compound, space group, case, theory, remark, result
BeRbK3P2, R3m, -, LDA, -, cell volume per atom 30.4 Å³ per atom
cubic tetranickel nitride, -, +1.2% biaxial strain in the (001) plane, r2SCAN, "doubtful: the cells may be in different spin or electronic states, so their differences needn't come from the stated change", density of states N(E) averaged over approximately E_F ± 0.2 eV 1.388 states/eV per atom; near-E_F spin polarization -67.74 %; largest atomic spin magnetic moment 0.797 Bohr magnetons; E(ε) − E(0) 3.855 meV/atom; average in-plane stress (σ_xx + σ_yy)/2 (tensile > 0) 4.869 GPa
InGa3P3Sb, Pm, -, MACE-MPA-0 (machine-learned potential), -, E_form -0.25 eV per atom
SnGe, P3m1, -, PBEsol, -, lowest optical-branch frequency at the BZ center (negative for an imaginary mode) 33.82 cm^-1
Sn2ZrS2Se4, P-3m1, -, HISS, -, theoretical bandgap 1.15 eV
MoWVSi6, Fmm2, -, PBEsol, -, Debye temperature derived from elastic moduli 681.7 K
Ga4SrBa, F-43m, -, HSE06, -, density of states N(E) averaged over approximately E_F ± 0.2 eV 0.487 states/eV per atom; Voigt–Reuss–Hill shear modulus 32.33 GPa; E_Hill 77.21 GPa; elastic constant C11 82.05 GPa; elastic constant C12 22.05 GPa; elastic constant C44 33.99 GPa
ZnNa4As2, R-3m, -, WC, -, E_form -0.39 eV per atom